monoclinic hafnium oxide in P2$_{1}$/c, $\mathrm{B_{Hf}}$ center, charge 0, spin 1/2, about C1 symmetry, nucleus: Hf with 7 O at 2.03 to 2.23 Å, 2.23 Å from the atom with the most spin
functional: HSE06 hybrid DFT
remark: the isotropic part lacks core polarization
¹⁷⁷Hf principal hyperfine coupling constant (smallest in magnitude): -10.1 MHz
¹⁷⁷Hf A-tensor eigenvalue of intermediate magnitude: -10.1 MHz
largest-magnitude principal value of the ¹⁷⁷Hf hyperfine tensor: -12.2 MHz